Simulation summary

formula & symmetry & system & method & remark & result \\
\hline
orthorhombic ordered CrSeCl$_{0.5}$I$_{0.5}$ & Pmm2, #25 & ultrathin sheet, 2 layers & hybrid DFT (HSE06) & doubtful & ionization potential 6.71 eV \\
CaH$_2$O$_2$-II & - & neutral oxygen vacancy (5-fold site), 40-atom cell & hybrid DFT (HSE06) & - & computed maximum bandgap in the neighbourhood of the Fermi energy 5.523 eV; computed ε(lowest unoccupied) − ε(highest occupied) 5.523 eV \\
BaAl2S4 & I422 & (100) surface, 15.3 Å film & DFT-PBEsol & - & surface energy 0.25 J/m2 \\
hexagonal RhZn$_2$Al$_6$ intermetallic & P$\bar{6}$2m, #189 & (10$\bar{1}$0) facet, 12.3 Å film & hybrid DFT (HSE06) & - & vacuum work function 4.52 eV \\
chalcopyrite CuInSe2 & I-42d & W substituting for In, 1 in 10 & r2SCAN+rVV10 & - & net spin magnetisation per cell 1.074 Bohr magnetons; maximum local spin moment 0.685 Bohr magnetons \\
rhombohedral CoPt$_3$ intermetallic & R$\bar{3}$m, #166 & (11$\bar{2}$0) facet, 8.2 Å film & optB88-vdW & - & net magnetization 0.73 Bohr magnetons per atom \\
orthorhombic CuAlSSe & I2$_1$2$_1$2$_1$, #24 & - & DFT (r2SCAN) & - & cell parameter a 5.435 Å; b 5.447 Å; unit cell dimension c 10.77 Å \\
tetragonal BaPd$_2$P$_4$ (barium palladium phosphide) & I4/mmm, #139 & oxygen substituting for phosphorus, 1 in 16 & r2SCAN+D3(BJ) & - & energy of substitution -0.46 eV \\
tetragonal Rb$_2$Cu$_2$TiS$_4$ (rubidium copper titanium sulfide) & P4$_2$/mcm, #132 & cadmium substituting for copper, 1 in 8 & DFT (r2SCAN) & - & cell parameter a 5.638 Å; unit cell dimension c 13.38 Å; mean dopant-site bond length (CN = 4) 2.549 Å; relative change in volume per atom 2.365 % \\
tetragonal Au$_5$Ni$_4$ intermetallic & I4/mmm, #139 & - & SevenNet-0 (machine-learned potential) & doubtful: it relaxed to a cell whose proportions differ from the given one's by over 8% & formation enthalpy 0.11 eV atom⁻¹ \\
tetragonal Co$_2$ZrSi$_2$ (cobalt zirconium silicide) & I4/mmm, #139 & strontium substituting for zirconium, 1 in 5 & hybrid DFT (HSE06) & - & average DOS within approximately ±0.4 eV of the Fermi level 0.279 states/eV per atom \\
triclinic Y$_3$CuO$_6$ (yttrium copper oxide) & P$\bar{1}$, #2 & - & hybrid DFT (HSE06) & - & computed lowest direct band-gap energy E$_{dir}$ 2.563 eV \\
trigonal RbLiPdF$_6$ (rubidium lithium palladium fluoride) & P312, #149 & neutral hydrogen interstitial, 27-atom cell & hybrid DFT (HSE06) & - & largest host-atom relaxation distance 0.631 Å \\
tetragonal Sc$_2$HfIr$_3$ intermetallic & P4/mmm, #123 & (110) facet, 4.4 Å film & DFT (r2SCAN) & - & mean nearest-neighbor separation 2.678 Å; extent of the slab's atomic coordinates along the surface normal 2.336 Å; shortest nearest-neighbor distance 2.654 Å \\
orthorhombic RaSrCdSb$_2$ (radium strontium cadmium antimonide) & Cmc2$_1$, #36 & (110) facet, 9.4 Å film & DFT (r2SCAN) & - & ionization potential 3.07 eV \\
trigonal RuCoAg$_2$ intermetallic & P$\bar{3}$m1, #164 & - & rSCAN & - & average DOS within approximately ±0.4 eV of the Fermi level 0.717 states/eV per atom; spin polarization P close to the Fermi level -41.30 %; maximum local spin moment 1.973 Bohr magnetons \\